{"formula": "amorphous Al2O3 with 7.2 OH per 100 Å² of surface", "case": "tricarbonyl(cycloheptatriene)molybdenum adsorbed on a full inhibitor layer of ethanol (bound by EtOH + OH* → C2H5O* + H2O; 5.4 per nm²), 1.11 nm² cell, gas at 10 Pa", "xc": "transition-state theory on HSE06-D3(BJ)//r²SCAN+rVV10", "remark": "not checked against measurements; one patch of a glass that a learned potential made; the slab has a lower form; with estimated vibrations", "lg θeq for molecular adsorption at 250 °C, with no reactions considered": -8.5}
{"formula": "amorphous HfO2 with 6.7 OH per 100 Å² of surface", "case": "dichlorobis(cyclopentadienyl)hafnium adsorbed on a full inhibitor layer of acetic acid (bound by AcOH + OH* → C2H3O2* + H2O; 6.7 per nm²), 1.19 nm² cell, gas at 10 Pa", "xc": "transition-state theory on ωB97M-V//r²SCAN+rVV10", "remark": "not checked against measurements; one patch of a glass that a learned potential made; with estimated vibrations", "lg θeq for molecular adsorption at 250 °C, with no reactions considered": -4.4}